compound, space group, theory, remark, result
HfCu6Al6, Immm, r²SCAN, -, elastic constant (C11) 234 GPa; elastic constant (C12) 70.1 GPa; elastic constant (C13) 91.1 GPa; elastic constant (C22) 298 GPa; elastic constant (C23) 59.5 GPa; elastic constant (C33) 270 GPa
C₁₈H₁₃NO, "C2/c, monoclinic", r2SCAN+rVV10, -, "electrons per atom (filled shells, C 2p) 2.7; band centre from the valence band top (filled shells, C 2p) -5.66 eV; electrons per atom (filled shells, H 1s) 0.7; band centre from the valence band top (filled shells, H 1s) -6.74 eV; electrons per atom (filled shells, O 2p) 4.0; band centre from the valence band top (filled shells, O 2p) -5.98 eV"
Mn5Pt6Al, Cmmm, r²SCAN, -, states at the Fermi level 0.26 per eV per atom
Sr4FeSnO8, P4/mmm, r2SCAN+U, -, mean Bader basin volume (Sr) 16.7 Å³; mean Bader basin volume (Fe) 6.9 Å³; mean Bader basin volume (Sn) 8.9 Å³; mean Bader basin volume (O) 14.3 Å³
CsTlPu2Cl8, P2/m, r2SCAN+U, -, net moment 0.0 μB per atom
Li₇VAs₄, "C2/c, monoclinic", r²SCAN, -, computed band gap 1.1 eV
Ba2SrCaSb2O, Immm, r2SCAN+rVV10, -, distance to the next valence band 0.18 eV
Zr₃NiCuAuAl₃, "P6̄, hexagonal", r²SCAN, -, elastic constant (C11) 226 GPa; elastic constant (C12) 87.5 GPa; elastic constant (C13) 113 GPa; elastic constant (C33) 195 GPa; elastic constant (C44) 108 GPa
CoIr₂, "Pnma, orthorhombic", r²SCAN, -, states at the Fermi level per eV per atom of its element (Co 3d) 1.08; states at the Fermi level per eV per atom of its element (Ir 5d) 0.87
BaMg₂As₂, "Fddd, orthorhombic", r2SCAN+rVV10, -, energy of formation -1.1 eV per atom
Er4O3Br4, Pmm2, HSE, 4f levels left out, computed band gap 1.6 eV
Ca2FeAgN, P4/mmm, r²SCAN, -, mean Bader charge (Ca) 1.36 e; mean Bader charge (Fe) 0.23 e; mean Bader charge (Ag) -1.25 e; mean Bader charge (N) -1.70 e